Q: What does r2SCAN+rVV10 give for N substituting for O in cubic ReO3 (space group Pm-3m) (8.33% N)?
A: The density of states within about 0.4 eV of the Fermi level is 0.196 states/eV per atom.

Task: estimate the PBEsol result for orthorhombic Co₄AsSb₃ (space group Pmm2, orthorhombic).
Answer: density of states within about 0.4 eV of the Fermi level 0.706 states/eV per atom

Task: estimate the PBEsol result for a neutral Sb vacancy in Li2PdSb (space group F-43m) (32-atom cell).
Answer: density of states within about 0.4 eV of the Fermi level 0.319 states/eV per atom

Q: What does r2SCAN+D3(BJ)-ATM+SOC give for Ti2MoRu (space group P4/mmm)?
A: The density of states within about 0.4 eV of the Fermi level is 0.827 states/eV per atom.